Task: estimate the r²SCAN+rVV10 result for Hf0.5Zr0.5O2:Y (Pca2₁, 6.25% cation-site substitution, 1.56% of O sites vacant for charge balance) ((001) film at -2% biaxial strain, one quasi-random Hf15Zr15Y2O63 cell).
Answer: effective coordination number of yttrium 6.4, mean interatomic distance from Y to its bonded neighbors 2.240 Å, effective coordination number of hafnium 6.7, mean interatomic distance from Hf to its bonded neighbors 2.116 Å, effective coordination number of zirconium 6.7 and mean interatomic distance from Zr to its bonded neighbors 2.127 Å

Q: What does r²SCAN+rVV10 give for antipolar o-Hf0.5Zr0.5O2 (Pbca) containing 3.12% Y and 3.12% Ga on a cation basis plus compensating V_O on 1.56% of the O sublattice (stress-free, one quasi-random Hf15Zr15YGaO63 cell)?
A: The effective coordination number of yttrium is 6.9, the mean interatomic distance from Y to its bonded neighbors is 2.272 Å, the effective coordination number of hafnium is 6.8, the mean interatomic distance from Hf to its bonded neighbors is 2.137 Å, the effective coordination number of zirconium is 6.6 and the mean interatomic distance from Zr to its bonded neighbors is 2.139 Å.

Q: What does r²SCAN+rVV10 give for the tetragonal (P42/nmc) phase of HfO2 doped with Y on 6.25% of cation sites, with 1.56% of the O sites vacant for charge compensation (clamped to the polar phase's (001) plane at +3% biaxial strain, in its own lowest orientation, one quasi-random Hf30Y2O63 cell) (remark: the tetragonal cell is distorted, and is tetragonal only on average)?
A: The effective coordination number of yttrium is 7.4, the mean interatomic distance from Y to its bonded neighbors is 2.339 Å, the effective coordination number of hafnium is 6.1, the mean interatomic distance from Hf to its bonded neighbors is 2.113 Å, the effective coordination number of oxygen is 3.1 and the mean interatomic distance from O to its bonded neighbors is 2.124 Å.

Task: estimate the r²SCAN+rVV10 result for polar orthorhombic (Pca21) HfO2 with Y on 12.5% of the cation sites, Ce on 6.25% of the cation sites and compensating vacancies on 3.12% of the O sites (stress-free, one quasi-random Hf26Y4Ce2O62 cell) (remark: the polar phase is strongly distorted).
Answer: effective coordination number of yttrium 6.7, mean interatomic distance from Y to its bonded neighbors 2.289 Å, effective coordination number of hafnium 6.6, mean interatomic distance from Hf to its bonded neighbors 2.128 Å, effective coordination number of cerium 7.6 and mean interatomic distance from Ce to its bonded neighbors 2.315 Å

Q: What does r²SCAN+rVV10 give for rutile TiO2 with 2 Y for Ti and 1 O vacancy in 8 formula units (lowest arrangement found, (101) film clamped to the lattice of RuO2, space group P1) (remark: not checked against measurements; the rutile cell is partly reconstructed)?
A: The Y effective coordination number is 6.7, the largest Y displacement magnitude u_max from ideal positions is 0.53 Å and the largest O displacement magnitude u_max from ideal positions is 0.81 Å.

Task: estimate the r²SCAN+rVV10 result for Y-doped m-Hf0.5Zr0.5O2 (P21/c), 12.5 cat% Y, with 3.12% compensating O vacancies (clamped to the polar phase's (001) plane at 0% biaxial strain, in its own lowest orientation, one quasi-random Hf14Zr14Y4O62 cell).
Answer: effective coordination number of yttrium 6.6, mean interatomic distance from Y to its bonded neighbors 2.275 Å, effective coordination number of hafnium 6.5, mean interatomic distance from Hf to its bonded neighbors 2.116 Å, effective coordination number of zirconium 6.5 and mean interatomic distance from Zr to its bonded neighbors 2.134 Å

Q: What does r²SCAN+rVV10 give for the tetragonal (P42/nmc) phase of HfO2 doped with Y on 6.25% of cation sites, with 1.56% of the O sites vacant for charge compensation (stress-free, one quasi-random Hf30Y2O63 cell)?
A: The effective coordination number of yttrium is 7.7, the mean interatomic distance from Y to its bonded neighbors is 2.312 Å, the effective coordination number of hafnium is 6.7, the mean interatomic distance from Hf to its bonded neighbors is 2.142 Å, the effective coordination number of oxygen is 3.4 and the mean interatomic distance from O to its bonded neighbors is 2.151 Å.

Q: What does r²SCAN+rVV10 give for Hf0.5Zr0.5O2:Y (Pca2₁, 18.8% cation-site substitution, 4.69% of O sites vacant for charge balance) (stress-free, one quasi-random Hf13Zr13Y6O61 cell) (remark: the polar phase is strongly distorted; a more distorted form of the stress-free polar phase is lower)?
A: The effective coordination number of yttrium is 6.6, the mean interatomic distance from Y to its bonded neighbors is 2.275 Å, the effective coordination number of hafnium is 6.4, the mean interatomic distance from Hf to its bonded neighbors is 2.122 Å, the effective coordination number of zirconium is 6.5 and the mean interatomic distance from Zr to its bonded neighbors is 2.142 Å.

Q: What does r²SCAN+rVV10 give for monoclinic (P21/c) ZrO2 with Y on 6.25% of the cation sites and compensating vacancies on 1.56% of the O sites (clamped to the polar phase's (111) plane at +3% biaxial strain, in its own lowest orientation, one quasi-random Zr30Y2O63 cell)?
A: The effective coordination number of yttrium is 6.8, the mean interatomic distance from Y to its bonded neighbors is 2.273 Å, the effective coordination number of zirconium is 6.6, the mean interatomic distance from Zr to its bonded neighbors is 2.140 Å, the effective coordination number of oxygen is 3.4 and the mean interatomic distance from O to its bonded neighbors is 2.143 Å.

Task: estimate the r²SCAN+rVV10 result for TiO2 (anatase, 8 f.u.) with Ti partially replaced by 1 Y and 1 Ta (lowest arrangement found, stress-free, space group P1) (remark: not checked against measurements).
Answer: Y effective coordination number 5.8, largest Y displacement magnitude u_max from ideal positions 0.07 Å, ⟨Ta–X⟩ bond length 1.972 Å, shortest Ta–ligand distance 1.921 Å, Ta effective coordination number 5.9 and largest Ta displacement magnitude u_max from ideal positions 0.14 Å

Q: What does r²SCAN+rVV10 give for Y,Nb co-doped antipolar orthorhombic Pbca ZrO2 with 6.25% Y and 6.25% Nb on the cation sites (stress-free, one quasi-random Zr28Y2Nb2O64 cell)?
A: The effective coordination number of yttrium is 6.9, the mean interatomic distance from Y to its bonded neighbors is 2.266 Å, the effective coordination number of zirconium is 6.8, the mean interatomic distance from Zr to its bonded neighbors is 2.149 Å, the effective coordination number of niobium is 6.7 and the mean interatomic distance from Nb to its bonded neighbors is 2.053 Å.

Task: estimate the r²SCAN+rVV10 result for Y-doped monoclinic Hf0.5Zr0.5O2 (P21/c) with 6.25% of cation sites doped, charge-compensating O vacancies on 1.56% of O sites and uncompensated O vacancies on a further 1.56% (stress-free, one quasi-random Hf15Zr15Y2O62 cell).
Answer: effective coordination number of yttrium 6.8, mean interatomic distance from Y to its bonded neighbors 2.268 Å, effective coordination number of hafnium 6.5, mean interatomic distance from Hf to its bonded neighbors 2.121 Å, effective coordination number of zirconium 6.6 and mean interatomic distance from Zr to its bonded neighbors 2.139 Å